Calculations on CH3C(CH)N on the Ni/Si-terminated NiSi(010) surface (b < a < c setting) with rev-vdW-DF2 yield a net atoms-in-molecules (AIM) charge of the adsorbate of -2.03 e, a work function change upon adsorption at one adsorbate per 1.16 nm² of -0.45 eV and a largest harmonic frequency of the adsorbed species of 3042 cm-1. Calculations on NH2NH adsorbate on Ru(0001) with a preadsorbed Me-amd density of 3.1 nm⁻² (1.59 nm² cell, Me-amd: N,N'-dimethylacetamidinate) with rev-vdW-DF2 yield a net atoms-in-molecules (AIM) charge of the adsorbate of -0.33 e, a work function shift upon adsorption of -0.10 eV and a largest harmonic frequency of the adsorbed species of 3361 cm-1. With rev-vdW-DF2, we obtain for Al(CH3)2 adsorbed on Al-terminated γ-TiAl(110) precovered with 7.3 I per nm² (surface cell area 1.37 nm²) (remark: the surface itself rearranges; the layer rearranges into a lower form than its reference; an adsorbed state may be short-lived; the layer has a lower arrangement that the search missed; the search may have missed a lower arrangement of the layer; may include a further rebuilding of the surface) a net atoms-in-molecules (AIM) charge of the adsorbate of 0.74 e, a work function shift upon adsorption of -0.14 eV and a largest harmonic frequency of the adsorbed species of 3012 cm-1. With r2SCAN+rVV10, we obtain for MoO2Cl2 on As-dimer-terminated GaAs(100)-(2×2) with an H coverage of one per dimer (molecularly adsorbed at 0.78 per nm²) a net QTAIM charge of the adsorbate of -0.39 e and a vacuum level shift upon adsorption of 0.89 eV. With rev-vdW-DF2, we obtain for c-CCCH2CHCCCHCH/Ir(100) a net atoms-in-molecules (AIM) charge of the adsorbate of -0.66 e, a work function change upon adsorption at one adsorbate per 1.19 nm² of -1.01 eV and a largest harmonic frequency of the adsorbed species of 3062 cm-1. With r2SCAN+rVV10, we obtain for MeOH adsorbed on bare WC(0001), ending in W (molecularly adsorbed at 1.14 per nm²) a net QTAIM charge of the adsorbate of -0.02 e and a Δφ upon adsorption of -0.97 eV. With rev-vdW-DF2, we obtain for CH3OH adsorbed on Rh(111) precovered with 1.9 (Cp) per nm² (1.57 nm² cell) a net atoms-in-molecules (AIM) charge of the adsorbate of -0.08 e, a work function shift upon adsorption of 0.11 eV and a largest harmonic frequency of the adsorbed species of 3258 cm-1. With r2SCAN+rVV10, we obtain for BCl3 adsorbed on bare Ni(100) (coverage 1.04 per nm², intact) (remark: at best metastable, as a reacted form is lower in r2SCAN+rVV10) a net QTAIM charge of the adsorbate of -0.58 e, a Δφ upon adsorption of -0.30 eV and an absolute Hirshfeld spin moment of the adsorbate of 0.04 μ_B. With r2SCAN+rVV10, we obtain for HCOOH adsorbed on bare β-Si3N4(0001) (coverage 0.67 per nm², intact) (remark: the surface is metastable, as it has a lower form; at best metastable, as a reacted form is lower in r2SCAN+rVV10) a net QTAIM charge of the adsorbate of -0.43 e and a vacuum level shift upon adsorption of 0.04 eV. Calculations on adsorbed NH on the mixed Ru/Si-terminated (110) surface of CsCl-type RuSi with a precoverage of 14.4 Si atoms per nm² (surface cell area 0.97 nm²) with rev-vdW-DF2 yield a net atoms-in-molecules (AIM) charge of the adsorbate of -1.51 e, a work function shift upon adsorption of -0.24 eV and a largest harmonic frequency of the adsorbed species of 3430 cm-1. With rev-vdW-DF2, we obtain for SiH3SiHSiH3 on the Si-terminated RhSi(011) surface (MnP type, axes b < a < c) with a precoverage of 8.8 Cl per nm² (surface cell area 1.58 nm²) (remark: an adsorbed state may be short-lived) a net atoms-in-molecules (AIM) charge of the adsorbate of 0.75 e, a work function shift upon adsorption of -0.40 eV and a largest harmonic frequency of the adsorbed species of 2209 cm-1. Calculations on WCl5 on the fluorinated (111) surface of bixbyite In2O3 carrying 3.4 bridging F atoms per nm² (molecularly adsorbed at 0.56 per nm²) with r2SCAN+rVV10 (remark: partly dissociated, with a bond stretched by over 18%; the gap nearly closes, so it's sensitive to the cell and method; a bond of the surface opens) yield a net QTAIM charge of the adsorbate of -0.26 e, a vacuum level shift upon adsorption of 0.51 eV and an absolute Hirshfeld spin moment of the adsorbate of 0.90 μ_B. Calculations on Si3H8 adsorbed on Si-terminated NbSi2(10-12) precovered with 7.8 CH3 per nm² (1.53 nm² cell) with rev-vdW-DF2 (remark: the surface itself rearranges; it may split as it lands; may include a further rebuilding of the surface) yield a net atoms-in-molecules (AIM) charge of the adsorbate of 0.00 e, a work function shift upon adsorption of -0.04 eV and a largest harmonic frequency of the adsorbed species of 2161 cm-1. Calculations on Rh(CH2CHCH2) adsorbed on Al/Rh-terminated RhAl(110) precovered with 3.0 I per nm² (1.01 nm² cell) with rev-vdW-DF2 yield a net atoms-in-molecules (AIM) charge of the adsorbate of -0.97 e, a work function shift upon adsorption of -0.35 eV and a largest harmonic frequency of the adsorbed species of 3095 cm-1. Calculations on H2O2/wz-ZnO(10-10) (clean) (molecularly adsorbed at 0.75 per nm²) with r2SCAN+rVV10 yield a net QTAIM charge of the adsorbate of -0.02 e and a vacuum level shift upon adsorption of 0.05 eV. Calculations on SiCl2SiCl3/Mo5Si3(110) (Si-terminated) with rev-vdW-DF2 yield a net atoms-in-molecules (AIM) charge of the adsorbate of -0.94 e, a work function change upon adsorption at one adsorbate per 1.01 nm² of 0.22 eV and a largest harmonic frequency of the adsorbed species of 523 cm-1. Calculations on I adatom on Si-precovered (15.8 per nm²), Si-terminated PtSi(011) (axes b < a < c) (surface cell area 1.58 nm²) with rev-vdW-DF2 (remark: the surface itself rearranges; the layer rearranges into a lower form than its reference; the search may have missed a lower arrangement of the layer) yield a net atoms-in-molecules (AIM) charge of the adsorbate of -0.47 e, a work function shift upon adsorption of 0.17 eV and a largest harmonic frequency of the adsorbed species of 142 cm-1. With rev-vdW-DF2, we obtain for CH3 adsorbate on the Al-terminated (100) surface of RuAl precovered with 3.1 C₅H₅ per nm² (surface cell area 1.61 nm²) a net atoms-in-molecules (AIM) charge of the adsorbate of -0.77 e, a work function shift upon adsorption of 0.06 eV and a largest harmonic frequency of the adsorbed species of 3012 cm-1. Calculations on InMe3 adsorbed on Si(111), with one OH on each top Si atom (coverage 0.87 per nm², intact) with r2SCAN+rVV10 (remark: an idealized termination; at best metastable, as a reacted form is lower in r2SCAN+rVV10) yield a net QTAIM charge of the adsorbate of 0.00 e and a vacuum level shift upon adsorption of 0.37 eV. Calculations on SiH3Cl on iPr-dad-precovered Co/Si-terminated CoSi(100) (0.6 iPr-dad/nm²) (1.56 nm² cell, iPr-dad: 1,4-diisopropyl-1,4-diazabutadiene) with rev-vdW-DF2 (remark: it may split as it lands) yield a net atoms-in-molecules (AIM) charge of the adsorbate of -0.25 e, a work function shift upon adsorption of 0.19 eV and a largest harmonic frequency of the adsorbed species of 2094 cm-1. Calculations on the Ni(CH3N(CH3)CH2CHN(CH3)CH3)Cl2 adsorbate on the Al-terminated NiAl(100) slab with rev-vdW-DF2 (remark: some starts fell apart, so it may be short-lived) yield a net atoms-in-molecules (AIM) charge of the adsorbate of -3.12 e, a work function change upon adsorption at one adsorbate per 1.49 nm² of -0.80 eV and a largest harmonic frequency of the adsorbed species of 3059 cm-1. Calculations on CF4 adsorbate on a bare hexagonal La2O3(0001) slab (molecularly adsorbed at 0.83 per nm²) with r2SCAN+rVV10 yield a net QTAIM charge of the adsorbate of -0.03 e and a vacuum level shift upon adsorption of -0.10 eV. Calculations on HfCp2Cl adsorbed on Hf/N-terminated HfN(100) with rev-vdW-DF2 yield a net atoms-in-molecules (AIM) charge of the adsorbate of -1.05 e, a work function change upon adsorption at one adsorbate per 1.54 nm² of 0.14 eV and a largest harmonic frequency of the adsorbed species of 3146 cm-1. Calculations on adsorbed H2 on Mo(321) with preadsorbed CO at 9.0 per nm² (surface cell area 1.11 nm²) with rev-vdW-DF2 (remark: the layer has a lower arrangement that the search missed; the search may have missed a lower arrangement of the layer) yield a net atoms-in-molecules (AIM) charge of the adsorbate of 0.00 e, a work function shift upon adsorption of -0.07 eV and a largest harmonic frequency of the adsorbed species of 3400 cm-1.